Calculations on a threefold-coordinated Si with two C and one N neighbours and an unpaired dangling bond, near the nitrided SiO₂/4H-SiC(112̄0) interface (0.6 Å into the 4H-SiC from interface 2, total charge 0, reaction: Si-H + H2O → Si-OH + H2) with HSE06 (remark: one path at one site in one model; an end point may not be fully relaxed; not checked against measurements) yield an energy of the initial state relative to the neutral passivated site alone and H2O in the gas of 1.39 eV, an energy of the transition state relative to the neutral passivated site alone and H2O in the gas of 1.94 eV and an energy of the final state relative to the neutral passivated site alone and H2O in the gas of -0.53 eV.
With DD-PBE0 on HSE06 geometries, we obtain for Mg on the Al site in AlN (charge 0, spin 1/2, about C3v symmetry, nucleus: Mg with 4 N at 1.99 to 2.25 Å, part of the defect, 2.25 Å from the atom with the most spin) (remark: the isotropic part lacks core polarization) an isotropic ²⁵Mg hyperfine coupling a of 9.14 MHz and an axial ²⁵Mg hyperfine coupling b (A∥ = a + 2b) of -1.75 MHz.
With HSE06, we obtain for Al on Hf's site in HfZrO4 (Pc) (polar orthorhombic phase, Hf and Zr in alternate (001) planes, charge 0, spin 1/2, about C1 symmetry, nucleus: Hf with 7 O at 2.01 to 2.44 Å, 2.44 Å from the atom with the most spin) (remark: a lower, rearranged state exists; the isotropic part lacks core polarization) an isotropic ¹⁷⁷Hf hyperfine coupling a of -10.2 MHz and an axial ¹⁷⁷Hf hyperfine coupling b (A∥ = a + 2b) of -0.29 MHz.
With transition-state theory on rev-vdW-DF2//r²SCAN+rVV10, we obtain for the reaction Ta(NMe2)5 → Ta(NMe2)4* + NMe2* (Ta(NMe2)5 = pentakis(dimethylamido)tantalum) at a full inhibitor layer of bis(dimethylamino)dimethylsilane (bound by SiMe2(NMe2)2 → SiC6H17N2* + ½ H2; 1.9 per nm²) on bare Ru(0001) (1.57 nm² cell, gas at 10 Pa) (remark: not checked against measurements; an unconfirmed saddle; the inhibitors move aside, over an unknown barrier; with estimated vibrations) a log10 of the rate constant of the reaction from the adsorbed state in s⁻¹ (250 °C) of -15.3.
With PBEsol on HSE06 geometries, we obtain for As on O's site in monoclinic HfO2 (P21/c) (charge +2, spin 1/2, on the O site with 3 Hf at a mean 2.08 Å, about C1 symmetry, nucleus: O with 4 Hf at 2.05 to 2.29 Å, 2.54 Å from the atom with the most spin) (remark: this charge is never the stable one) an isotropic ¹⁷O hyperfine coupling a of -13.5 MHz, an axial ¹⁷O hyperfine coupling b (A∥ = a + 2b) of -4.42 MHz, a quadrupole coupling eQVzz/h of ¹⁷O of -1.34 MHz and a net spin on the atom (in its Voronoi cell) of 0.032 electrons.
Calculations on the Rh2Si-terminated MnP-type RhSi(101) / 7.7 Cl atoms per nm² / Rh2Si-terminated MnP-type RhSi(101) junction (bottom-up stacking order, aligned close-packed rows, the two electrodes twinned with respect to each other) with r²SCAN (remark: an idealized interface) yield a net Bader charge per area of the Cl of -4.7 e/nm².
With RPBE//rev-vdW-DF2, we obtain for the reaction cyclo[C(CH2)CHCHCHCH]* → cyclo[C(CH)CHCHCHCH]* + H* on Ir(111) (remark: not checked against measurements) a reaction energy (each species adsorbed separately) of 0.67 eV.
With r²SCAN+rVV10, we obtain for the reaction [C5H7O2]* + Mo(NtBu)2(NMe2)2 → NMe2* + [C5H7O2]Mo(NtBu)2(NMe2)* (Mo(NtBu)2(NMe2)2 = bis(tert-butylimido)bis(dimethylamido)molybdenum) at a full inhibitor layer of acetylacetone (enol) (bound by Hacac + OH* → C5H7O2* + H2O; 3.6 per nm²), less one molecule per cell, on a-Al₂O₃ (7.2 OH/nm²) (supercell area of 1.11 nm²) (remark: one patch of a glass that a learned potential made; the slab has a lower form) a reacting Mo-O distance at the transition state of 3.66 Å, a reacting N-Al distance at the transition state of 2.56 Å, a reacting Mo-N distance at the transition state of 2.09 Å and a reacting O-Al distance at the transition state of 1.88 Å.